Calculated properties

crystal	space group	functional	remark	result
RbKCdO2	I4mm	DFT-LDA	doubtful: it includes the strain energy of another functional's geometry	ΔEf -1.3 eV/atom
Ga2SbBi	I-42d, #122	HSE06 hybrid DFT	-	computed band gap 0.0 eV